DFT-r2SCAN predicts that Ru in dilute solid solution in SnCu3 (P63/mmc, hexagonal) (remark: it replaces Cu) has an enthalpy of dissolution per solute atom at saturation of 0.91 eV and a volume change of 1.9 Å³ per solute atom.